Computed values

compound; symmetry; system; method; work function [eV]
SrLaAuSi₃ (110); Fmmm, #69; -; r2SCAN meta-GGA; 3.45
Rh2AlSi2; P-3m1; (11-20) surface; r2SCAN meta-GGA; 4.92
ZrCoGa₅ (102); P4/mmm, #123; nonmagnetic calculation; GGA-PBEsol; 4.34
AuCu3-type YPd₃ (221); -; -; r2SCAN meta-GGA; 3.87
CrAs (20-23); P6₃/mmc, #194; -; r2SCAN meta-GGA; 4.74
NiRh₃ (112); I4/mmm, #139; -; GGA-PBEsol; 5.27
Ti₂Mn₄Al₃ (11-20); P-3m1, #164; -; r2SCAN meta-GGA; 4.24
Ni₂NbIn (110); Fm-3m, #225; nonmagnetic calculation; r2SCAN meta-GGA; 4.44
Ca4Hg3Sb; Im-3m; (211) surface; r2SCAN meta-GGA; 2.96
Tb2MgGa2; P4/mbm; (310) surface; r2SCAN meta-GGA; 3.65
HgSn2As2; R-3m; (0001) surface; r2SCAN+rVV10; 5.14
SrAu₃In₃ (012); Pmmn, #59; -; r2SCAN meta-GGA; 4.03